Calculated properties

We ran DFT-HSE06 on NbVO5 [Pnma] and found that its calculated max. energy gap near EF is 3.272 eV and its calculated gap between the highest occupied and lowest unoccupied levels is 3.272 eV.